First-principles data

We ran DFT-r2SCAN on Ni5CuGa4 intermetallic [P4/mmm] and found that its interband ε2 (0.5 eV) is 39, its interband ε2 (0.75 eV) is 20, its interband ε2 (1 eV) is 21, its interband ε2 (1.25 eV) is 16, its interband ε2 (1.5 eV) is 14 and its interband ε2 (2 eV) is 11.

When the copper tin arsenide CuSnAs2 [I-42d] is calculated with DFT-r2SCAN, the interband ε2 (3 eV) is 9.4 and the interband ε2 (5 eV) is 9.3.